Simulation summary

| formula | symmetry | case | functional | min. Ga-Sb distance at max. stress (neighbors defined at zero strain) [Å] | maximum Ga–Sb bond length at peak stress (bonds as defined in the unstrained crystal) [Å] |
|---|---|---|---|---|---|
| gallium antimonide | F-43m | in tension along [211], other stresses relaxed | DFT-r2SCAN | 2.65 | 3.04 |